Calculated properties

When AlB2N2P in Cm is calculated with r²SCAN+D3(BJ) (remark: doubtful), the ΔHf is -0.6 eV/atom.
When CN2PbTi2 in P3m1 is calculated with optB88-vdW, the ΔHf is -0.8 eV/atom.